Simulation summary

C2H6* dissociation to 2 CH3* on Ru(0001) was studied in rev-vdW-DF2, where its C–C distance at the transition state (breaking bond) equals 1.86 Å, its abs(ν_imag) at the TS, rigid slab equals 659 cm⁻¹, its net Bader charge of the adsorbate at the transition state equals -0.13 e and its zero-point energy correction to the forward activation energy equals -0.19 eV.
Within rev-vdW-DF2, *CH2C(CH2)N → *CH2CN + *CH2 on the Si-terminated (111) facet of CoSi2 is found to have a C–C distance at the transition state (breaking bond) of 2.25 Å, an abs(ν_imag) at the TS, rigid slab of 386 cm⁻¹, a net Bader charge of the adsorbate at the transition state of -2.10 e and a zero-point energy correction to the forward activation energy of -0.12 eV.
Within rev-vdW-DF2, the surface reaction CHCCHC_ads → CCHC_ads + CH_ads over Rh(111) (remark: a much lower path may exist) is found to have a C–C distance at the transition state (breaking bond) of 2.36 Å, an abs(ν_imag) at the TS, rigid slab of 216 cm⁻¹, a net Bader charge of the adsorbate at the transition state of -0.77 e and a zero-point energy correction to the forward activation energy of -0.06 eV.
the surface reaction CCHCHCCHCC_ads → CHCCHCC_ads + CHC_ads over Mo(110) was studied in rev-vdW-DF2, where its C–C distance at the transition state (breaking bond) equals 1.80 Å, its abs(ν_imag) at the TS, rigid slab equals 269 cm⁻¹, its net Bader charge of the adsorbate at the transition state equals -3.40 e and its zero-point energy correction to the forward activation energy equals -0.13 eV.
the surface reaction CCHCH2CHCCCH2CO_ads → CH2CCCHCH2CHC_ads + CO_ads over Ir(111) was studied in rev-vdW-DF2, where its C–C distance at the transition state (breaking bond) equals 2.16 Å, its abs(ν_imag) at the TS, rigid slab equals 480 cm⁻¹, its net Bader charge of the adsorbate at the transition state equals -0.77 e and its zero-point energy correction to the forward activation energy equals -0.09 eV.
the reaction C2H2* → 2 CH* on Al-terminated θ-CuAl2(001) was studied in rev-vdW-DF2 (remark: the surface itself rearranges), where its C–C distance at the transition state (breaking bond) equals 2.19 Å, its abs(ν_imag) at the TS, rigid slab equals 352 cm⁻¹, its net Bader charge of the adsorbate at the transition state equals -2.98 e and its zero-point energy correction to the forward activation energy equals -0.08 eV.
the reaction CHCHCH* → C2H2* + CH* on Ni(111) was studied in rev-vdW-DF2 (remark: the saddle has no imaginary mode on a rigid slab; the barrier may be too low, as DFT didn't follow the whole path), where its C–C distance at the transition state (breaking bond) equals 1.98 Å, its net Bader charge of the adsorbate at the transition state equals -0.85 e and its zero-point energy correction to the forward activation energy equals -0.06 eV.
Within rev-vdW-DF2, the reaction ring-C6* → chain-C6* on Si-terminated C54-TiSi2(111) (chain-C6: a chain of bare carbon atoms, ring-C6: a ring of bare carbon atoms) (remark: the surface itself rearranges) is found to have a C–C distance at the transition state (breaking bond) of 2.10 Å, an abs(ν_imag) at the TS, rigid slab of 320 cm⁻¹, a net Bader charge of the adsorbate at the transition state of -4.70 e and a zero-point energy correction to the forward activation energy of -0.09 eV.
Within rev-vdW-DF2, the elementary step CCCC(ads) → CCC(ads) + C(ads) on tetragonal MoSi2(112) with Si termination is found to have a C–C distance at the transition state (breaking bond) of 2.18 Å, an abs(ν_imag) at the TS, rigid slab of 229 cm⁻¹, a net Bader charge of the adsorbate at the transition state of -4.07 e and a zero-point energy correction to the forward activation energy of -0.10 eV.